DFT results

DFT-LDA predicts that HgIn2PbI3Cl (Cm) (remark: doubtful: it includes the strain energy of another functional's geometry) has a mixing energy relative to HgIn<sub>2</sub>PbCl<sub>4</sub> and HgIn<sub>2</sub>PbI<sub>4</sub> in the C2/m structure of -16.46 meV per atom.